BEEF-vdW on rev-vdW-DF2 geometries run on bare monoclinic HfO2(-111), ordered monolayer of the carboxylic acid C3H6O2 (R-COOH → RCOO* + H*, R = ethyl, H* on a surface anion) (remark: not checked against measurements; a small difference, which magnifies errors) finished: grafting energy per additional molecule between grafting densities of 2.29 and 4.58 nm⁻² (negative = favourable) = -1.2 eV
RPBE//r2SCAN+rVV10 run on bare Cu(111) surface, inhibitor layer of acetone (bound by acetone → C3H5O* + ½ H2), 1.48 nm² cell (remark: r2SCAN+rVV10 missed its lab check on layers' densities and losses; the full layer is unfavourable at 200 °C and 100 Pa) finished: reaction energy per added molecule from 4 to 4.7 per nm² = 1.57 eV, reaction energy per added molecule from 4.7 to 5.4 per nm² = 2.24 eV